## Co5V4 (space group I4/mmm), (1 1 0) surface, 10.7 Å film
GAM results
work function φ: 4.4 eV

## CoGeSc, (10-10) thin film, about 11 Å thick (on the ordered crystal's own axes)
DFT-PBEsol results
a-axis lattice constant: 3.777 Å
lattice parameter b: 6.365 Å
mean distance to the closest neighbouring atom: 2.500 Å
out-of-plane distance between the outermost atoms: 9.864 Å

## HfTiVTa2C5 (space group Pm)
SCAN+rVV10 results
density of states within about 0.4 eV of the Fermi energy: 0.309 states/eV per atom

## Al3CoLa3Sn2 (space group P-62m), (10-10) surface, 6.4 Å film
vdW-DF-C09 results
remark: doubtful: it includes the strain energy of another functional's geometry
surface energy γ: 1.2 J/m2

## AgCd2AlTe4 (space group I-42m)
DFT-PBEsol results
electron effective mass: 0.08 mₑ

## AuCuIn (space group I4/mmm)
PET-MAD-S 1.6 (machine-learned potential) results
K0: 97 GPa

## Al3Rh (space group P42/mnm), gallium substitutional on aluminum (2-fold site), 1 in 24
PET-OMat-S (machine-learned potential) results
substitutional energy: 0.1 eV

## SeSnTe, iron substitutional on tin in a sheet, 1 in 8
DFT (LDA) results
work function φ: 5.3 eV

## Al4Mn (space group I4/m)
MACE-MPA-0 (machine-learned potential) results
minimum optical phonon frequency ω_min at the Γ point (imaginary modes negative): 185.5 cm^-1

## Fe2MgSc3 (space group P4/mmm), (1 1 0) surface, 11.0 Å film
DFT-r2SCAN results
remark: doubtful: a missing or small moment may come from starting with too little spin, or none
surface energy γ: 1.0 J/m2

## CoPTe (space group P21/c), (010) surface, 11.5 Å film
DFT-PBEsol results
work function φ: 4.8 eV

## NbSi2Ti2 (space group P4/mbm)
optB88-vdW results
calculated band gap: 0.0 eV